Calculated properties

formula; system; theory; remark; harmonic frequency ω [cm⁻¹]
α-cristobalite SiO2(101) with 4.9 single silanols per nm²; loss peak (mostly the O-H stretch of weakly hydrogen-bonded OH bonded to Si) in the infrared difference spectrum (after less before, reacting groups only, field normal to the surface, 20 cm-1 line width) of the step Si-O-H* + HfCl4 → Si-O-HfCl3* + HCl (earlier: SiCl4 binds at O-H and loses Cl as HCl, then H2O replaces the grafted group's Cl with OH, releasing HCl (three times)), 1.6 nm² cell; r2SCAN+rVV10; "such values missed their lab check in r2SCAN+rVV10; the product may have lower forms"; 3757